compound	symmetry	system	theory	remark	result
dried amorphous SiO2, with strained, exposed Si and 1.4 free OH per nm²	-	tricarbonyl(trimethylenemethane)ruthenium adsorbed on a full inhibitor layer of aniline (bound by aniline → C6H6N* + H*; 1.4 per nm²), less one molecule per cell,, 1.45 nm² cell	transition-state theory on r²SCAN+rVV10	not checked against measurements; one patch of a glass that a learned potential made; the slab has a lower form; with estimated vibrations	activation energy for molecular desorption from the Arrhenius equation at 250 °C 0.55 eV; log10 of the prefactor of molecular desorption in s⁻¹ at 250 °C 17.6; 150 °C rate constant for desorption as the intact molecule, as log10(k/s⁻¹) 10.9; 250 °C rate constant for desorption as the intact molecule, as log10(k/s⁻¹) 12.2; 350 °C rate constant for desorption as the intact molecule, as log10(k/s⁻¹) 13.1
cubic indium antimonide (InSb)	F4̄3m, no. 216	under [100] uniaxial tensile stress	DFT-PBEsol	-	true tensile stress σ at ε = 28.7% 8.93 GPa; true tensile stress σ at ε = 30% 8.59 GPa
Pca2₁ ZrO₂ with 12.5% Y on cation sites, compensated by vacancies on 3.12% of O sites	-	one Zr₂₈Y₄O₆₂ quasi-random supercell as a single-domain (111) film, equibiaxial strain of 0%, Voigt axes set with 1 on the long axis and 3 on the polarization vector counted from the fluorite structure	DFT-r2SCAN	not checked against measurements; a more distorted form of the stress-free polar phase is lower	C11 325 GPa; C22 361 GPa; C33 374 GPa; C23 129 GPa; C13 108 GPa; C12 133 GPa
BH₂N(CH₃)₂/W(110) adsorption system	-	-	RPBE//rev-vdW-DF2	the same calculation in rev-vdW-DF2 missed its lab check	ΔE_ads (negative for stable adsorption) -1.59 eV; formation energy referenced to gas-phase BH₃, NH₃, CH₄ and H₂ -0.88 eV